Simulation summary

Calculations on substitutional copper on the zirconium site (Cu_Zr) in HfZrO4 (HZO) [I41/a, #88] (1-in-4 replacement) with MACE-MPA-0 (machine-learned potential) yield a substitution energy of 10.77 eV.
With PET-OMat-S (machine-learned potential), we obtain for substitutional phosphorus on the sulfur site (P_S) (site 2 of 2) in Cd5S2SeTe2 [Cm, #8] (1-in-6 replacement) a substitution energy of 1.56 eV.
Calculations on substitutional arsenic on the sulfur site (As_S) in Pb4SSe3 [P4/mmm, #123] (1-in-4 replacement) with MACE-MPA-0 (machine-learned potential) yield a substitution energy of 1.38 eV.
With GGA-PBE, we obtain for substitutional phosphorus on the oxygen site (P_O) (site 1 of 2) in GeO4Si [C2221, #20] (1-in-16 replacement) a substitution energy of 5.06 eV.